{"formula": "5-coordinate surface site on α-AlF3(01-12)", "case": "reaction Al(NMe2)* + F* + HNMe2(g) → Al(NMe2)2* + HF(g) at a top Al atom (originally bonded to 5 F), A = 1.92 nm² per surface cell", "xc": "HSE06-D3(BJ)//r2SCAN+rVV10", "remark": "not checked against measurements; a state may be metastable", "reaction energy of the ligand's uptake [eV]": 1.59}
{"formula": "amorphous-state HfF4", "case": "reaction HfH2* + F* + SiH4(g) → HfH3* + SiH3F(g) at a top Hf atom (originally bonded to 6 F), A = 1.39 nm² per surface cell", "xc": "ωB97M-V//r2SCAN+rVV10", "remark": "not checked against measurements; includes a rearrangement of the surface; one site of one small amorphous model", "reaction energy of the ligand's uptake [eV]": 0.83}
{"formula": "surface-fluorinated bixbyite Y2O3(111) (F coverage: 3.1 atoms/nm²)", "case": "reaction Y* + F* + Hhfac(g) → Y(hfac)* + HF(g) at a top Y atom (originally bonded to 3 O and 3 F), A = 1.94 nm² per surface cell", "xc": "HSE06-D3(BJ)//r2SCAN+rVV10", "remark": "not checked against measurements; a state may be metastable", "reaction energy of the ligand's uptake [eV]": 0.11}
{"formula": "amorphous Al2O3 (7.2 F nm⁻²)", "case": "reaction Al* + TMEDA(g) → Al(TMEDA)* (TMEDA = tetramethylethylenediamine) at a top Al atom (originally bonded to 2 O and 2 F), A = 1.11 nm² per surface cell", "xc": "r2SCAN+rVV10", "remark": "not checked against measurements; one patch of a glass that a learned potential made; the surface is metastable, as it has a lower form", "reaction energy of the ligand's uptake [eV]": -2.18}
{"formula": "fluorinated rutile SnO2(110), with 9.3 F per nm²", "case": "reaction Sn* + F* + Hacac(g) → Sn(acac)* + HF(g) at a top Sn atom (originally bonded to 5 O and 1 F), 1.29 nm² cell", "xc": "rev-vdW-DF2//r2SCAN+rVV10", "remark": "not checked against measurements; sensitive to the slab's thickness", "reaction energy of the ligand's uptake [eV]": 0.17}
{"formula": "α-cristobalite SiO2(101), θ(F) = 4.9 nm⁻²", "case": "reaction Si* + F* + C2H6(g) → Si(C2H5)* + HF(g) at a top Si atom (originally bonded to 3 O and 1 F), A = 1.63 nm² per surface cell", "xc": "RPBE//r2SCAN+rVV10", "remark": "not checked against measurements", "reaction energy of the ligand's uptake [eV]": 1.43}
{"formula": "fluorinated m-ZrO2(-111), F areal density 18.0 × 10¹⁴ cm⁻²", "case": "reaction Zr* + F* + Hhfac(g) → Zr(hfac)* + HF(g) at a top Zr atom (originally bonded to already come out onto the surface, 6.4 Å from its site, and has 6 F), 1.33 nm² supercell with the surface rebuilt", "xc": "rev-vdW-DF2//r2SCAN+rVV10", "remark": "not checked against measurements; the surface has many rebuilt forms, and lower ones may exist; the surface is metastable, as it has a lower form", "reaction energy of the ligand's uptake [eV]": -0.22}
{"formula": "chlorine-terminated m-HfO2(-111) with a Cl surface density of 9.2 nm⁻²", "case": "reaction HfI2* + Cl* + HI(g) → HfI3* + HCl(g) at a top Hf atom (originally bonded to 4 O and 3 Cl), A = 1.31 nm² per surface cell", "xc": "HSE06-D3(BJ)//r2SCAN+rVV10", "remark": "not checked against measurements; includes the strain of a crowded layer; may include a rearrangement of the surface", "reaction energy of the ligand's uptake [eV]": -0.07}
{"formula": "SnF4(001) facet", "case": "reaction Sn* + F* + Ga(NMe2)3(g) → Sn(NMe2)* + GaF(NMe2)2(g) at a top Sn atom (originally bonded to 6 F), A = 1.65 nm² per surface cell", "xc": "RPBE//r2SCAN+rVV10", "remark": "not checked against measurements", "reaction energy of the ligand's uptake [eV]": -0.47}
{"formula": "adatom-bearing Mo(110)", "case": "reaction Mo(CO)4* + CO(g) → Mo(CO)5* at the added Mo atom (originally bonded to 4 Mo), A = 1.75 nm² per surface cell", "xc": "r2SCAN+rVV10", "remark": "not checked against measurements; a ligand lies nearer to the terrace than to the adatom; a state may be metastable", "reaction energy of the ligand's uptake [eV]": -2.37}
{"formula": "adatom-bearing Cu(111)", "case": "reaction CuCl2* + pyridine(g) → CuCl2(py)* (py = pyridine) at the added Cu atom (originally bonded to 3 Cu), A = 1.37 nm² per surface cell", "xc": "r2SCAN+rVV10", "remark": "not checked against measurements; a state may be metastable", "reaction energy of the ligand's uptake [eV]": -1.37}
{"formula": "β-ZrF4(100) with one added ZrF4 unit", "case": "reaction ZrCl2* + F* + SiCl4(g) → ZrCl3* + SiFCl3(g) at the added Zr atom (originally bonded to 6 F), 1.54 nm² cell", "xc": "ωB97M-V//r2SCAN+rVV10", "remark": "not checked against measurements", "reaction energy of the ligand's uptake [eV]": -0.23}